DFT results

1. MgCd2HgSSe3 (Pm): DFT-HSE06 softest optical mode frequency at q = 0 (negative if unstable) 28.07 cm⁻¹
2. cubic Ti-W-Cu compound Ti2WCu (Fm-3m): DFT-HSE06 softest optical mode frequency at q = 0 (negative if unstable) 170.1 cm⁻¹
3. monoclinic VBiO4 (C2/c): SevenNet-l3i5 (machine-learned potential) softest optical mode frequency at q = 0 (negative if unstable) 57.39 cm⁻¹
4. triclinic sodium bromide (NaBr3) (P-1): DFT-PBEsol (remark: doubtful: it relaxed to a cell whose proportions differ from the given one's by over 8%) softest optical mode frequency at q = 0 (negative if unstable) 22.79 cm⁻¹, direction-averaged optical dielectric constant 6.092, directionally averaged long-wavelength refractive index 2.468
5. tetragonal hafnium aluminum carbide (HfAlC2) (P4/mmm), +2.4% uniaxial strain along [001], other dimensions held: DFT-r2SCAN softest optical mode frequency at q = 0 (negative if unstable) 150.7 cm⁻¹
6. triclinic NbS2F2 (P-1): SevenNet-l3i5+D3(BJ) (machine-learned potential) softest optical mode frequency at q = 0 (negative if unstable) 119.7 cm⁻¹
7. tetragonal Ta-Fe compound Ta5Fe (P4/mmm), -2.4% biaxial strain in the (100) plane: DFT-PBEsol softest optical mode frequency at q = 0 (negative if unstable) 57.19 cm⁻¹
8. tetragonal V-Pt-Zn compound V2Pt3Zn (P4/mmm): DFT-PBEsol softest optical mode frequency at q = 0 (negative if unstable) 66.86 cm⁻¹
9. monoclinic Sr2Ca2IBr7 (Cm): r2SCAN+D3(BJ) softest optical mode frequency at q = 0 (negative if unstable) 29.11 cm⁻¹
10. monoclinic Au2ZnSnSeTe3 (Cm): DFT-PBEsol softest optical mode frequency at q = 0 (negative if unstable) 18.97 cm⁻¹
11. HfTiAg (P4/nmm): DFT-PBEsol softest optical mode frequency at q = 0 (negative if unstable) 70.98 cm⁻¹
12. trigonal sodium lead selenide (Na2PbSe2) (P-3m1): PET-OMAD-S (machine-learned potential) softest optical mode frequency at q = 0 (negative if unstable) 50.20 cm⁻¹